Computed values

Crystal; Symmetry; Case; Theory; Remark; Result
RuFeAl₂; Fm3̄m; silicon replacing aluminum, sublattice concentration 1/16; DFT-r2SCAN; doubtful: the cells may differ in a second way, such as a distortion that only some of them made, so their differences needn't come from the stated change; substitution energy -1.8 eV
Al₂BP₂As; P3m1; -; DFT-HSE06; -; theoretical E_gap 1.8 eV